Computed values

Q: What does WC give for theta-Al2O3 (100) (17.4 Å thick film)?
A: The electron affinity is 2.79 eV.
In experiments on Al2O3 (phase not stated), the electron affinity is 1 eV.

Q: What does HSE06@PBE give for a sheet of orthorhombic SnGeSSe (#26) (2L) (remark: doubtful)?
A: The electron affinity is 3.82 eV.

Task: estimate the r2SCAN result for a sheet of HfSn3Se2S6.
Answer: electron affinity 5.77 eV

Task: estimate the MS2 result for CaC2-type BaO2 (001) (10.4 Å thick film).
Answer: electron affinity 1.77 eV

Task: estimate the PBE+D3(BJ) result for a sheet of hexagonal InTe (#194) (3L).
Answer: electron affinity 4.21 eV

Task: estimate the PBEsol result for tetragonal HfNb2O6 (001) (#136) (4.5 Å thick film).
Answer: electron affinity 3.10 eV

Q: What does r2SCAN give for the (001) surface of geversite (PtSb2) (6.5 Å thick film)?
A: The electron affinity is 4.49 eV.

Task: estimate the LDA result for trigonal SnGe3 (11-20) (#156) (4.2 Å thick hydrogen-passivated film).
Answer: electron affinity 2.83 eV

Task: estimate the PBEsol result for orthorhombic HfSiO4 (010) (#65) (6.6 Å thick film).
Answer: electron affinity 5.10 eV

Q: What does WC give for A-type Y2O3 (0001) (5.9 Å thick film)?
A: The electron affinity is 2.46 eV.
Measurements on Y2O3 (Ia-3) find an electron affinity of 1.84 eV.

Q: What does PBE give for a (10-10) film of MgO (thickness ~12 Å, Zn replacing the outermost Mg atoms)?
A: The electron affinity is 3.57 eV.

Task: estimate the PBEsol result for orthorhombic Al5P2As2Sb (010) (#44) (8.1 Å thick film).
Answer: electron affinity 4.38 eV

Task: estimate the PBE+D3(BJ) result for a sheet of rhombohedral SbGaSe2Te (#160) (1L) (remark: doubtful).
Answer: electron affinity 4.30 eV

Q: What does PBE0@PBE give for a sheet of monoclinic PtZrS2Se2 (#6) (2L) (remark: doubtful)?
A: The electron affinity is 4.32 eV.

Q: What does HSE06@PBE give for a sheet of t-SnBaF4 (2L)?
A: The electron affinity is 1.93 eV.

Q: What does HSE06@PBE give for a sheet of trigonal In2SeS (#156) (3L) (remark: doubtful)?
A: The electron affinity is 4.65 eV.